Simulation summary

- LiZn7 in P-6m2: GGA-PBEsol density of states N(E) averaged over approximately E<sub>F</sub> ± 0.2 eV 0.199 states/eV per atom
- orthorhombic NbTi<sub>5</sub> in Pmmm, orthorhombic: DFT-LDA density of states N(E) averaged over approximately E<sub>F</sub> ± 0.2 eV 1.757 states/eV per atom
- orthorhombic BeCSnTe in I2<sub>1</sub>2<sub>1</sub>2<sub>1</sub>, orthorhombic: TPSS (remark: doubtful) density of states N(E) averaged over approximately E<sub>F</sub> ± 0.2 eV 0.142 states/eV per atom
- MgLiBi in P4/nmm: rev-vdW-DF2 density of states N(E) averaged over approximately E<sub>F</sub> ± 0.2 eV 0.237 states/eV per atom
- cubic tungsten triselenide in Pm-3m, cubic: r2SCAN+D3(BJ) density of states N(E) averaged over approximately E<sub>F</sub> ± 0.2 eV 0.692 states/eV per atom, relative total energy (P-421m phase taken as zero) 261.3 meV/atom
- Hf2Ti3SiCN3 in Imm2: DFT-LDA density of states N(E) averaged over approximately E<sub>F</sub> ± 0.2 eV 0.412 states/eV per atom
- orthorhombic GePbSn<sub>2</sub> in Pmm2, orthorhombic: MS2 density of states N(E) averaged over approximately E<sub>F</sub> ± 0.2 eV 0.124 states/eV per atom
- monoclinic GeHfNiSi in Pm, monoclinic, +2.4% equibiaxial strain in (001), other strain components zero: GGA-PBEsol density of states N(E) averaged over approximately E<sub>F</sub> ± 0.2 eV 0.547 states/eV per atom, mean biaxial stress (tension positive) 6.199 GPa